According to DFT (r2SCAN), an extra Zn atom in organosilicate glass (SiCOH) with one methyl group to each Si (mean over cells' lowest sites) (remark: not checked against measurements; the glass is a bond-switching model) has an ε(2+/0) − Ev of 1.81 eV. According to hybrid DFT (HSE06), the point defect Fe_Si in tetragonal GeSi₃ (space group P4̄m2, No. 115) (ordered alloy, Wyckoff 2g, site coordination 2 Si + 2 Ge, d_avg = 2.38 Å) (remark: less sure for a partly filled d or f shell; this method missed its lab check) has an ε(0/-) − Ev of 0.35 eV and an Ec − ε(0/-) of 0.57 eV. According to G0W0@r2SCAN + r2SCAN relaxation energies, the point defect B_O in tetragonal perovskite barium titanate (at the 1b Wyckoff position with 2 Ti nearest neighbours, average distance 2.05 Å) (remark: the perfect host is probably unstable at 0 K; not converged with the cell's size; a charge may not be stable; the host's gap is unsure; not checked against measurements) has an ε(2-/3-) − Ev of 3.25 eV. According to DD-RSH-CAM, the point defect Ta_B in c-boron nitride (remark: spin-orbit coupling matters here, and is left out; less sure for a partly filled d or f shell) has an ε(2+/+) − Ev of 2.88 eV, an Ec − ε(2+/+) of 3.66 eV, an ε(+/0) − Ev of 4.34 eV and an Ec − ε(+/0) of 2.20 eV. At the DD-RSH-CAM level, the point defect Ge_P in cubic In₄AsP₃ (space group P4̄3m, No. 215) (chemically ordered alloy) (remark: not converged with the cell's size; this method missed its lab check) shows an ε(0/-) − Ev of 0.23 eV and an Ec − ε(0/-) of 0.94 eV. According to DD-r2SCAN, the point defect Os_Si in alpha-quartz silica (space group P3₂21, No. 154) (lowest-energy configuration for each charge state) (remark: the spin is unsure; not checked against measurements) has an ε(0/-) − Ev of 5.93 eV, a pressure coefficient of the energy separation from the VBM up to the (0/-1) level of 48 meV/GPa and a rate of change with pressure of EC − ET for the (0/-1) level of 81 meV/GPa. At the hybrid DFT (HSE06) level, N substituting for S in free-standing monolayer 1T-HfS₂ (remark: depends on the cell's size; such values missed their lab check) shows an ε(+/0) − Ev of 0.11 eV, an Ec − ε(+/0) of 2.07 eV and a position of the +1/0 defect transition level relative to E_vac of -6.95 eV. At the DD-r2SCAN level, the Hᵢ-Hᵢ complex in bixbyite yttrium oxide (lowest-energy configuration for each charge state) (remark: the pair may not be bound; not checked against measurements) shows an ε(2+/0) − Ev of 3.82 eV, a pressure coefficient of the energy separation from the VBM up to the (+2/0) level of -1 meV/GPa and a rate of change with pressure of EC − ET for the (+2/0) level of 30 meV/GPa. According to DD-r2SCAN, the point defect Au_Si in 4H-silicon carbide (lowest-energy configuration for each charge state) (remark: not checked against measurements) has an ε(+/0) − Ev of 0.67 eV, a pressure coefficient of the energy separation from the VBM up to the (+1/0) level of 5 meV/GPa and a rate of change with pressure of EC − ET for the (+1/0) level of -2 meV/GPa. According to rev-vdW-DF2, selenium atom replacing sulfur in a free-standing GaS monolayer (remark: such values missed their lab check) has an ε(0/2-) − Ev of 3.24 eV, an Ec − ε(0/2-) of -0.81 eV and a position of the 0/-2 defect transition level relative to E_vac of -3.21 eV. According to hybrid DFT (HSE06), F on O's site in ferroelectric LiNbO3 (space group R3c) (remark: the host's gap is unsure; this method missed its lab check) has an ε(+/0) − Ev of 4.53 eV and an Ec − ε(+/0) of 0.70 eV. According to hybrid DFT (HSE06), the Si_Hf-Vac_O complex in polar orthorhombic hafnium oxide (space group Pca2₁, No. 29) (lowest-energy configuration for each charge state) (remark: its two charges lie on unlike sites or axes; not checked against measurements) has an ε(2+/+) − Ev of 4.09 eV, a pressure coefficient of the energy separation from the VBM up to the (+2/+1) level of -45 meV/GPa and a rate of change with pressure of EC − ET for the (+2/+1) level of 54 meV/GPa. According to r2SCAN+rVV10, intralayer Cr interstitial in free-standing monolayer 2H-MoSe₂ (remark: the same atoms are lower as another defect; such values missed their lab check) has an ε(0/-) − Ev of 1.48 eV, an Ec − ε(0/-) of 0.09 eV and a position of the 0/-1 defect transition level relative to E_vac of -4.10 eV. According to r2SCAN with HSE06 band edges + a polaron self-interaction correction, the point defect C_Zr in orthorhombic HZO (space group Cmmm, No. 65) (remark: the carriers may be the host's own; a charge may not be stable; the host's gap may be too narrow; the carriers probably lie mostly on the host's atoms) has an ε(4+/+) − Ev of 0.75 eV and an Ec − ε(4+/+) of 4.55 eV. According to r2SCAN with HSE06 band edges, interstitial Al in MgO (space group Fm-3m) (remark: a lower state may be missing; the host's gap may be too narrow) has an ε(2+/+) − Ev of 4.82 eV and an Ec − ε(2+/+) of 1.72 eV. According to rev-vdW-DF2, monolayer puckered SnS (free-standing) containing Sn_S (remark: the same atoms are lower as another defect; an unsure charge correction; such values missed their lab check) has an ε(2+/+) − Ev of 0.30 eV, an Ec − ε(2+/+) of 1.21 eV and a position of the +2/+1 defect transition level relative to E_vac of -4.49 eV.